Relaxed structures from a DFT study of cyclo[C(CH2CH3)CH2CH2CHCH] adsorbed on Al-terminated Ni2Al3(10-11)

They can include metastable forms and reference structures, such as a clean host or a free molecule. Learned potentials proposed many of the starting structures, and made any amorphous part.

A slab (Al60C7H11Ni30), relaxed in rev-vdW-DF2 with the first 50 atoms held:
108
Lattice="11.7163 0 0 -5.5533 10.3166 0 0 0 27.5" pbc="T T F"
Al 5.361 1.13 6
Al 1.908 3.193 6
Al -1.546 5.256 6
Al 6.716 7.32 6
Al 3.262 9.383 6
Al 2.685 0.572 6.108
Al 8.154 1.882 6.054
Al -0.769 2.635 6.108
Al 4.7 3.946 6.054
Al 7.493 4.698 6.108
Al 1.246 6.009 6.054
Al 4.039 6.762 6.108
Al -2.208 8.072 6.054
Al 0.585 8.825 6.108
Al 6.055 10.136 6.054
Ni 9.837 0.777 7.418
Ni 6.383 2.841 7.418
Ni 2.929 4.904 7.418
Ni -0.524 6.967 7.418
Ni -3.978 9.031 7.418
Ni 7.162 0.221 7.528
Ni 3.708 2.284 7.528
Ni 0.254 4.348 7.528
Ni -3.2 6.411 7.528
Ni 5.063 8.474 7.528
Al 2.598 0.427 8.839
Al -0.856 2.49 8.839
Al 7.407 4.553 8.839
Al 3.953 6.617 8.839
Al 0.499 8.68 8.839
Al 5.391 1.179 8.892
Al 8.184 1.932 8.946
Al 1.937 3.243 8.892
Al 4.73 3.995 8.946
Al -1.517 5.306 8.892
Al 1.276 6.059 8.946
Al 6.746 7.369 8.892
Al -2.178 8.122 8.946
Al 3.292 9.433 8.892
Al 6.085 10.185 8.946
Ni 7.074 0.074 10.257
Ni 3.62 2.138 10.257
Ni 0.166 4.201 10.257
Ni -3.287 6.264 10.257
Ni 4.975 8.328 10.257
Ni 0.945 1.582 10.366
Ni 9.207 3.645 10.366
Ni 5.753 5.708 10.366
Ni 2.299 7.771 10.366
Ni -1.155 9.835 10.366
Al 8.126 1.793 11.643
Al 1.182 5.955 11.643
Al 6.039 10.055 11.637
Al 5.439 1.25 11.683
Al -0.83 2.498 11.706
Al 4.635 3.872 11.653
Al 7.432 4.595 11.717
Al 3.947 6.644 11.709
Al 6.762 7.422 11.744
Al -2.269 7.971 11.694
Al 2.635 0.499 11.792
Al 1.944 3.31 11.757
Al -1.481 5.342 11.752
Al 0.54 8.741 11.786
Al 3.344 9.465 11.768
Ni -1.264 9.664 13.142
Ni 6.438 2.943 13.228
Ni 9.1 3.453 13.192
Ni 5.64 5.534 13.182
Ni -0.502 7.051 13.243
Ni -3.912 9.091 13.239
Ni 9.903 0.87 13.254
Ni 0.857 1.362 13.276
Ni 2.981 5.004 13.26
Ni 2.152 7.587 13.274
Al 5.293 1.147 14.302
Al 7.979 1.623 14.415
Al -0.683 2.763 14.425
Al 2.015 3.103 14.433
Al -1.631 5.292 14.428
Al 1.028 5.665 14.387
Al 4.115 6.898 14.435
Al 6.799 7.259 14.412
Al 5.851 9.769 14.367
Al 4.58 3.731 14.455
Al 7.508 4.719 14.493
Al 3.154 9.419 14.455
Al -2.285 7.933 14.675
Al 0.469 8.775 14.72
Al 2.67 0.41 14.786
H 5.697 0.848 16.439
C -1.855 8.677 16.514
C -0.33 8.989 16.601
C -2.604 10.015 16.733
H -4.597 9.14 16.797
H 0.633 1.373 16.899
C 5.324 0.099 17.19
H -2.151 7.949 17.298
H 0.168 8.262 17.264
C -3.955 9.795 17.422
C 3.913 0.503 17.626
H 3.763 1.596 17.596
C 0.833 0.75 17.788
H 6.066 0.176 18.002
H -0.134 0.515 18.257
H -3.77 9.209 18.348
H 1.406 1.371 18.494
H 3.754 0.182 18.677

A slab (Al60C7H11Ni30), relaxed in rev-vdW-DF2 with the first 50 atoms held:
108
Lattice="11.7163 0 0 -5.5533 10.3166 0 0 0 27.5" pbc="T T F"
Al 5.361 1.13 6
Al 1.908 3.193 6
Al -1.546 5.256 6
Al 6.716 7.32 6
Al 3.262 9.383 6
Al 2.685 0.572 6.108
Al 8.154 1.882 6.054
Al -0.769 2.635 6.108
Al 4.7 3.946 6.054
Al 7.493 4.698 6.108
Al 1.246 6.009 6.054
Al 4.039 6.762 6.108
Al -2.208 8.072 6.054
Al 0.585 8.825 6.108
Al 6.055 10.136 6.054
Ni 9.837 0.777 7.418
Ni 6.383 2.841 7.418
Ni 2.929 4.904 7.418
Ni -0.524 6.967 7.418
Ni -3.978 9.031 7.418
Ni 7.162 0.221 7.528
Ni 3.708 2.284 7.528
Ni 0.254 4.348 7.528
Ni -3.2 6.411 7.528
Ni 5.063 8.474 7.528
Al 2.598 0.427 8.839
Al -0.856 2.49 8.839
Al 7.407 4.553 8.839
Al 3.953 6.617 8.839
Al 0.499 8.68 8.839
Al 5.391 1.179 8.892
Al 8.184 1.932 8.946
Al 1.937 3.243 8.892
Al 4.73 3.995 8.946
Al -1.517 5.306 8.892
Al 1.276 6.059 8.946
Al 6.746 7.369 8.892
Al -2.178 8.122 8.946
Al 3.292 9.433 8.892
Al 6.085 10.185 8.946
Ni 7.074 0.074 10.257
Ni 3.62 2.138 10.257
Ni 0.166 4.201 10.257
Ni -3.287 6.264 10.257
Ni 4.975 8.328 10.257
Ni 0.945 1.582 10.366
Ni 9.207 3.645 10.366
Ni 5.753 5.708 10.366
Ni 2.299 7.771 10.366
Ni -1.155 9.835 10.366
Al 8.092 1.828 11.642
Al 1.227 5.927 11.643
Al 5.989 10.068 11.644
Al 2.624 0.469 11.717
Al -0.86 2.52 11.713
Al 1.953 3.291 11.749
Al 4.64 3.843 11.69
Al 6.788 7.445 11.681
Al -2.238 7.981 11.652
Al 0.526 8.689 11.711
Al 5.428 1.216 11.75
Al 7.453 4.617 11.787
Al -1.463 5.342 11.763
Al 3.986 6.684 11.783
Al 3.296 9.493 11.767
Ni 5.655 5.535 13.127
Ni 0.827 1.398 13.192
Ni 6.407 2.926 13.236
Ni 2.99 4.965 13.236
Ni -3.912 9.131 13.229
Ni -1.254 9.65 13.192
Ni 9.887 0.876 13.256
Ni 9.058 3.466 13.281
Ni -0.459 7.059 13.261
Ni 2.209 7.553 13.274
Al 6.74 7.285 14.299
Al 5.281 1.171 14.427
Al 7.935 1.538 14.381
Al -0.705 2.759 14.441
Al 1.97 3.141 14.424
Al -1.655 5.296 14.446
Al 1.056 5.662 14.392
Al -2.352 7.844 14.447
Al 0.671 8.948 14.439
Al 5.916 9.87 14.422
Al 2.703 0.604 14.49
Al 3.351 9.296 14.453
Al 4.61 3.811 14.655
Al 4.064 6.62 14.723
Al 7.369 4.633 14.751
C 5.056 4.534 16.495
H 6.236 7.479 16.476
C 4.563 6.006 16.646
C 6.591 4.564 16.657
H 6.965 3.608 17.069
H 2.493 5.519 17.074
C 5.784 6.777 17.224
H 4.59 3.882 17.26
C 3.304 6.125 17.528
H 2.943 7.171 17.509
C 6.837 5.734 17.622
H 7.863 6.14 17.592
H 5.504 7.449 18.054
H 6.645 5.4 18.659
C 3.466 5.691 18.991
H 3.763 4.635 19.073
H 2.519 5.816 19.539
H 4.229 6.293 19.507

A slab (Al60C7H11Ni30), relaxed in rev-vdW-DF2 with the first 50 atoms held:
108
Lattice="11.7163 0 0 -5.5533 10.3166 0 0 0 27.5" pbc="T T F"
Al 5.361 1.13 6
Al 1.908 3.193 6
Al -1.546 5.256 6
Al 6.716 7.32 6
Al 3.262 9.383 6
Al 2.685 0.572 6.108
Al 8.154 1.882 6.054
Al -0.769 2.635 6.108
Al 4.7 3.946 6.054
Al 7.493 4.698 6.108
Al 1.246 6.009 6.054
Al 4.039 6.762 6.108
Al -2.208 8.072 6.054
Al 0.585 8.825 6.108
Al 6.055 10.136 6.054
Ni 9.837 0.777 7.418
Ni 6.383 2.841 7.418
Ni 2.929 4.904 7.418
Ni -0.524 6.967 7.418
Ni -3.978 9.031 7.418
Ni 7.162 0.221 7.528
Ni 3.708 2.284 7.528
Ni 0.254 4.348 7.528
Ni -3.2 6.411 7.528
Ni 5.063 8.474 7.528
Al 2.598 0.427 8.839
Al -0.856 2.49 8.839
Al 7.407 4.553 8.839
Al 3.953 6.617 8.839
Al 0.499 8.68 8.839
Al 5.391 1.179 8.892
Al 8.184 1.932 8.946
Al 1.937 3.243 8.892
Al 4.73 3.995 8.946
Al -1.517 5.306 8.892
Al 1.276 6.059 8.946
Al 6.746 7.369 8.892
Al -2.178 8.122 8.946
Al 3.292 9.433 8.892
Al 6.085 10.185 8.946
Ni 7.074 0.074 10.257
Ni 3.62 2.138 10.257
Ni 0.166 4.201 10.257
Ni -3.287 6.264 10.257
Ni 4.975 8.328 10.257
Ni 0.945 1.582 10.366
Ni 9.207 3.645 10.366
Ni 5.753 5.708 10.366
Ni 2.299 7.771 10.366
Ni -1.155 9.835 10.366
Al 8.09 1.812 11.647
Al 4.637 3.893 11.641
Al -2.226 7.989 11.642
Al 6.024 10.045 11.65
Al 2.622 0.432 11.705
Al -0.83 2.532 11.716
Al 7.403 4.584 11.712
Al 1.186 5.907 11.691
Al 3.335 9.506 11.683
Al 5.397 1.245 11.756
Al 1.974 3.279 11.751
Al -1.501 5.355 11.75
Al 3.997 6.682 11.787
Al 6.799 7.405 11.763
Al 0.534 8.75 11.788
Ni 2.194 7.599 13.135
Ni 9.902 0.879 13.228
Ni 0.842 1.393 13.191
Ni 9.091 3.464 13.19
Ni 2.956 4.987 13.233
Ni -0.462 7.027 13.241
Ni 6.435 2.939 13.256
Ni 5.604 5.529 13.277
Ni -3.914 9.123 13.261
Ni -1.244 9.615 13.269
Al 3.255 9.365 14.303
Al 2.775 0.701 14.424
Al 5.467 1.034 14.431
Al 8.025 1.635 14.434
Al 1.831 3.229 14.427
Al 4.482 3.597 14.38
Al 7.557 4.821 14.441
Al -1.484 5.205 14.426
Al 6.616 7.354 14.448
Al -2.398 7.726 14.389
Al 5.897 9.894 14.44
Al -0.748 2.669 14.488
Al 1.159 5.862 14.655
Al 3.921 6.709 14.739
Al 0.591 8.663 14.758
C 1.62 6.569 16.494
H 2.759 9.534 16.538
C 3.156 6.611 16.642
C 1.106 8.032 16.68
H -1.194 9.798 16.916
H 3.539 5.65 17.034
H -0.858 7.324 17.248
H 1.169 5.916 17.27
C 2.325 8.803 17.266
C 3.393 7.76 17.63
C -0.105 8.041 17.628
H 4.413 8.181 17.608
C -0.772 9.397 17.854
H 2.044 9.437 18.125
H -0.059 10.146 18.233
H 0.217 7.628 18.608
H -1.594 9.32 18.582
H 3.212 7.4 18.66

A slab (Al60C7H11Ni30), relaxed in rev-vdW-DF2 with the first 50 atoms held:
108
Lattice="11.7163 0 0 -5.5533 10.3166 0 0 0 27.5" pbc="T T F"
Al 5.361 1.13 6
Al 1.908 3.193 6
Al -1.546 5.256 6
Al 6.716 7.32 6
Al 3.262 9.383 6
Al 2.685 0.572 6.108
Al 8.154 1.882 6.054
Al -0.769 2.635 6.108
Al 4.7 3.946 6.054
Al 7.493 4.698 6.108
Al 1.246 6.009 6.054
Al 4.039 6.762 6.108
Al -2.208 8.072 6.054
Al 0.585 8.825 6.108
Al 6.055 10.136 6.054
Ni 9.837 0.777 7.418
Ni 6.383 2.841 7.418
Ni 2.929 4.904 7.418
Ni -0.524 6.967 7.418
Ni -3.978 9.031 7.418
Ni 7.162 0.221 7.528
Ni 3.708 2.284 7.528
Ni 0.254 4.348 7.528
Ni -3.2 6.411 7.528
Ni 5.063 8.474 7.528
Al 2.598 0.427 8.839
Al -0.856 2.49 8.839
Al 7.407 4.553 8.839
Al 3.953 6.617 8.839
Al 0.499 8.68 8.839
Al 5.391 1.179 8.892
Al 8.184 1.932 8.946
Al 1.937 3.243 8.892
Al 4.73 3.995 8.946
Al -1.517 5.306 8.892
Al 1.276 6.059 8.946
Al 6.746 7.369 8.892
Al -2.178 8.122 8.946
Al 3.292 9.433 8.892
Al 6.085 10.185 8.946
Ni 7.074 0.074 10.257
Ni 3.62 2.138 10.257
Ni 0.166 4.201 10.257
Ni -3.287 6.264 10.257
Ni 4.975 8.328 10.257
Ni 0.945 1.582 10.366
Ni 9.207 3.645 10.366
Ni 5.753 5.708 10.366
Ni 2.299 7.771 10.366
Ni -1.155 9.835 10.366
Al 4.638 3.895 11.638
Al -2.224 7.991 11.64
Al 6.027 10.045 11.643
Al 2.626 0.438 11.711
Al 8.087 1.813 11.652
Al -0.831 2.533 11.718
Al 1.974 3.283 11.743
Al 7.402 4.582 11.711
Al 1.186 5.906 11.695
Al 3.339 9.507 11.675
Al 5.396 1.244 11.764
Al -1.501 5.357 11.75
Al 3.997 6.68 11.789
Al 6.799 7.401 11.769
Al 0.536 8.749 11.789
Ni 2.197 7.596 13.141
Ni 9.891 0.878 13.226
Ni 0.836 1.391 13.186
Ni 9.094 3.47 13.192
Ni 2.952 4.993 13.245
Ni -0.456 7.025 13.24
Ni 6.433 2.944 13.263
Ni 5.603 5.524 13.278
Ni -3.912 9.122 13.256
Ni -1.245 9.62 13.275
Al 3.219 9.383 14.29
Al 2.765 0.701 14.437
Al 5.447 1.053 14.447
Al 8.02 1.648 14.445
Al 1.81 3.234 14.407
Al 4.47 3.6 14.374
Al 7.567 4.835 14.437
Al -1.456 5.198 14.426
Al -2.407 7.71 14.376
Al 5.89 9.888 14.42
Al -0.761 2.648 14.497
Al 6.6 7.358 14.455
Al 1.182 5.879 14.689
Al 0.575 8.69 14.74
Al 3.913 6.706 14.761
H 3.518 9.154 16.378
C 1.617 6.635 16.525
H 4.503 4.323 16.693
C 3.143 6.955 16.687
C 0.871 7.987 16.651
H -0.146 7.841 17.058
C 3.18 8.433 17.171
H 2.843 4.177 17.329
H 1.292 5.932 17.32
C 3.842 4.585 17.547
C 1.757 8.807 17.596
H 1.581 9.896 17.561
C 3.821 6.091 17.768
H 4.862 6.441 17.902
H 3.931 8.588 17.965
H 4.246 4.053 18.421
H 1.592 8.481 18.641
H 3.308 6.288 18.733

A slab (Al60C7H11Ni30), relaxed in rev-vdW-DF2 with the first 50 atoms held:
108
Lattice="11.7163 0 0 -5.5533 10.3166 0 0 0 27.5" pbc="T T F"
Al 5.361 1.13 6
Al 1.908 3.193 6
Al -1.546 5.256 6
Al 6.716 7.32 6
Al 3.262 9.383 6
Al 2.685 0.572 6.108
Al 8.154 1.882 6.054
Al -0.769 2.635 6.108
Al 4.7 3.946 6.054
Al 7.493 4.698 6.108
Al 1.246 6.009 6.054
Al 4.039 6.762 6.108
Al -2.208 8.072 6.054
Al 0.585 8.825 6.108
Al 6.055 10.136 6.054
Ni 9.837 0.777 7.418
Ni 6.383 2.841 7.418
Ni 2.929 4.904 7.418
Ni -0.524 6.967 7.418
Ni -3.978 9.031 7.418
Ni 7.162 0.221 7.528
Ni 3.708 2.284 7.528
Ni 0.254 4.348 7.528
Ni -3.2 6.411 7.528
Ni 5.063 8.474 7.528
Al 2.598 0.427 8.839
Al -0.856 2.49 8.839
Al 7.407 4.553 8.839
Al 3.953 6.617 8.839
Al 0.499 8.68 8.839
Al 5.391 1.179 8.892
Al 8.184 1.932 8.946
Al 1.937 3.243 8.892
Al 4.73 3.995 8.946
Al -1.517 5.306 8.892
Al 1.276 6.059 8.946
Al 6.746 7.369 8.892
Al -2.178 8.122 8.946
Al 3.292 9.433 8.892
Al 6.085 10.185 8.946
Ni 7.074 0.074 10.257
Ni 3.62 2.138 10.257
Ni 0.166 4.201 10.257
Ni -3.287 6.264 10.257
Ni 4.975 8.328 10.257
Ni 0.945 1.582 10.366
Ni 9.207 3.645 10.366
Ni 5.753 5.708 10.366
Ni 2.299 7.771 10.366
Ni -1.155 9.835 10.366
Al 8.096 1.802 11.631
Al 4.658 3.861 11.641
Al 1.202 5.924 11.643
Al 6.016 10.037 11.64
Al 2.605 0.428 11.697
Al -0.85 2.519 11.699
Al -1.456 5.378 11.678
Al 3.973 6.641 11.713
Al -2.285 7.979 11.711
Al 0.502 8.695 11.703
Al 5.41 1.211 11.768
Al 1.964 3.281 11.761
Al 7.442 4.612 11.766
Al 6.761 7.402 11.828
Al 3.316 9.476 11.76
Ni 0.833 1.433 13.141
Ni 9.896 0.854 13.24
Ni 9.076 3.45 13.198
Ni 2.952 4.981 13.245
Ni 5.66 5.52 13.217
Ni 2.203 7.592 13.172
Ni -1.26 9.653 13.222
Ni 6.422 2.906 13.252
Ni -0.493 7.085 13.272
Ni -3.901 9.096 13.274
Al -1.587 5.275 14.303
Al 2.688 0.651 14.433
Al 7.989 1.558 14.398
Al -0.755 2.698 14.445
Al 4.521 3.69 14.412
Al 1.07 5.78 14.421
Al 5.965 9.947 14.411
Al 5.333 1.124 14.459
Al 1.846 3.202 14.465
Al 4.043 6.752 14.468
Al 0.676 8.915 14.453
Al 3.351 9.313 14.457
Al 7.455 4.612 14.63
Al 6.636 7.364 14.609
Al -2.265 7.965 14.741
C 7.435 6.897 16.424
H -1.829 4.779 16.451
C 7.732 5.37 16.497
C -2.935 7.625 16.672
H -3.739 9.651 16.754
H -1.17 9.824 17.024
H 6.965 4.875 17.12
C -2.588 5.228 17.145
H 6.709 7.188 17.212
C -3.147 8.961 17.395
H -1.044 6.759 17.494
C -2.141 6.639 17.552
C -1.871 9.658 17.861
H 9.132 4.527 17.997
H 3.463 0.322 18.309
H -3.796 8.771 18.277
H -2.424 6.813 18.61
H -1.341 9.055 18.615
